Calculated properties

crystal, space group, case, method, remark, result
trigonal Bi5SbTe9, "P3m1, #156", -, rVV10, -, computed gap between filled and empty levels 0.176 eV
BeHgZnS3, Imm2, "Sb substituting for S (next to 2 Be), 1 in 15", PBEsol0, -, computed gap between filled and empty levels 1.373 eV; net spin moment of the cell 1 μB; largest spin moment on one atom 0.177 μB
triclinic Al3B2InP6, "P1, #1", "neutral antisite boron on the phosphorus sublattice (site 6 of 6), 24-atom cell", r2SCAN+rVV10, -, computed gap between filled and empty levels 0.000 eV
chalcopyrite As2SnZn, -, "tin-site iridium, 25% Ir", AM05, -, computed gap between filled and empty levels 0.000 eV
rhombohedral Cd6S2Se5Zn, "R3m, #160", "neutral cadmium vacancy (site 1 of 6), 42-atom cell", PBE0, -, computed gap between filled and empty levels 0.000 eV
In7GaPAs7, P1, "neutral In vacancy (site 3 of 7), 32-atom cell", DFT-LDA, -, computed gap between filled and empty levels 0.000 eV
tetragonal Al2Ru, "I4/mmm, #139", "ruthenium-site lead, 4.17% Pb", HSE, doubtful, computed gap between filled and empty levels 0.000 eV; net spin moment of the cell 2 μB
monoclinic As3Nb7P5Ta, "C2, #5", -, WC, -, computed gap between filled and empty levels 0.000 eV
monoclinic Ba2S4Te, "P2_1/m, #11", "sulfur-site phosphorus (site 1 of 3), 1 in 16", PBE0, -, computed gap between filled and empty levels 1.516 eV; net spin moment of the cell 1 μB; largest spin moment on one atom 0.359 μB
rhombohedral Hg3Se2Te2Zn, "R3m, #160", -, GGA-PBEsol, -, computed gap between filled and empty levels 0.000 eV
Li2CrCl4, C2/c, "K substituting for Li (6-fold site), 1 in 8", HSE, not the ground state, computed gap between filled and empty levels 3.352 eV; net spin moment of the cell 16 μB; largest spin moment on one atom 3.728 μB
KYRuH6, F-43m, "neutral Y vacancy, 72-atom cell", DD-r2SCANH, -, computed gap between filled and empty levels 1.505 eV; net spin moment of the cell 3 μB; largest spin moment on one atom 0.393 μB
monoclinic CoNaNi2O6, "C2/m, #12", "oxygen-site fluorine (site 1 of 2), 1 in 30", HSE, doubtful, computed gap between filled and empty levels 0.339 eV
Cu2CdSnTe4, I-42m, "Ir substituting for Cd, 1 in 4", HSE, "doubtful: the moment doesn't fit the electron count, so bands are partly filled on this k-mesh", computed gap between filled and empty levels 0.000 eV; net spin moment of the cell 0.750 μB; largest spin moment on one atom 0.390 μB
monoclinic Al2In5Sb7, "Cm, #8", -, vdW-DF3-opt1, -, computed gap between filled and empty levels 0.000 eV
triclinic Cd2SSe, "P-1, #2", "sulfur-site bromine (site 1 of 2), 1 in 9", PBEsol+D3, -, computed gap between filled and empty levels 0.000 eV
monoclinic MgTe3Zn2, "P2_1, #4", "magnesium-site aluminum, 1 in 4", HSE, -, computed gap between filled and empty levels 0.000 eV
monoclinic Cu2GeO4, "C2/c, #15", "copper-site iron, 1 in 8", MN15, -, computed gap between filled and empty levels 3.131 eV; net spin moment of the cell 3 μB; largest spin moment on one atom 3.685 μB
open-framework Si (Si24), -, "substitutional silver dopant (site 1 of 3), 2.78% Ag", HSE, "doubtful: a hybrid seldom loses a moment, so this one has probably kept a false state from its start", computed gap between filled and empty levels 0.000 eV; net spin moment of the cell 0.000 μB; largest spin moment on one atom 0.001 μB
Li2CrO4, R-3, "F substituting for O (site 3 of 4), 1 in 24", PBEsol+U, -, computed gap between filled and empty levels 1.204 eV
orthorhombic MgGeN2, Pna21, "Pd substituting for Ge, 1 in 8", HSE, -, computed gap between filled and empty levels 1.465 eV; net spin moment of the cell 2 μB; largest spin moment on one atom 0.790 μB
trigonal Al3AsPSb, "P3m1, #156", "neutral phosphorus vacancy (site 2 of 2), 48-atom cell", BEEF-vdW, -, computed gap between filled and empty levels 0.000 eV
tetragonal KMg4Sb3, "P4/mmm, #123", "neutral antisite antimony on the magnesium sublattice, 32-atom cell", DFT-LDA, -, computed gap between filled and empty levels 0.000 eV
cubic PtTe2, "Pa-3, #205", "neutral platinum vacancy, 24-atom cell", GGA-PBEsol, -, computed gap between filled and empty levels 0.000 eV
monoclinic CdCu2GeS2Se2, "C2, #5", "copper-site zinc, 1 in 8", r2SCAN+rVV10, -, computed gap between filled and empty levels 0.000 eV
trigonal RuZn2Zr3, "P-3m1, #164", -, BLYP, -, computed gap between filled and empty levels 0.000 eV
ZnAl6SnN8, P-42m, "Pb substituting for Al (site 3 of 3), 1 in 12", GGA-PBEsol, -, computed gap between filled and empty levels 0.000 eV
orthorhombic perovskite GeO3Zn, -, "zinc-site selenium, 1 in 8", GW (G0W0@HSE06), -, computed gap between filled and empty levels 2.650 eV
orthorhombic Ge3Si5Sn2, "Imm2, #44", "neutral germanium vacancy (site 3 of 3), 30-atom cell", HSE, -, computed gap between filled and empty levels 0.000 eV
wolframite-type MoNiO4, -, "nickel-site aluminum, 1 in 4", DFT-LDA, not the ground state, computed gap between filled and empty levels 0.000 eV
tetragonal PbSe2, "I4/mcm, #140", "selenium-site germanium, 1 in 16", HSE, -, computed gap between filled and empty levels 0.000 eV
triclinic As4BGa7Sb4, "P1, #1", "arsenic-site tin (site 1 of 4), 1 in 8", GGA-PBEsol, -, computed gap between filled and empty levels 0.000 eV